Calculated properties

molybdenum diphosphide (MoP2) [Cmc21]
functional: r2SCAN+D3(BJ)
mean atomic volume: 15 Å3/atom

SrLaAgS2Se [Cmcm]
functional: MACE-MPA-0 (machine-learned potential)
mean atomic volume: 27 Å3/atom

Hf3TiBi2As2 [P3m1]
functional: DFT (r2SCAN)
mean atomic volume: 22 Å3/atom

Cr8Co [I4/mmm], +2.4% uniaxial strain along [100]
functional: SevenNet-l3i5 (machine-learned potential)
mean atomic volume: 12 Å3/atom

Ba3Nb2SnO9 [P-3m1], (10-10) plane strained biaxially by +2%
functional: DFT-PBEsol
mean atomic volume: 14 Å3/atom

B7N3Sb2As2 [P1]
functional: DFT (r2SCAN)
mean atomic volume: 11 Å3/atom

Ni3Pt4Cu [P4/mmm], at 10 GPa
functional: DFT-PBEsol
mean atomic volume: 12 Å3/atom

Sr2In2O2S3 [C2/m]
functional: DFT (r2SCAN)
mean atomic volume: 21 Å3/atom

MoReIrGe [F-43m]
functional: PET-OMat-S (machine-learned potential)
mean atomic volume: 15 Å3/atom

HoTeH [P-6m2]
functional: DFT (r2SCAN)
remark: not the ground state
mean atomic volume: 20 Å3/atom

Pb5SnSe6 [C2/m]
functional: DFT (r2SCAN)
mean atomic volume: 29 Å3/atom

ordered Sr0.25Ca0.75Po [Pm-3m], (110) plane strained biaxially by +1%
functional: DFT-PBEsol
mean atomic volume: 35 Å3/atom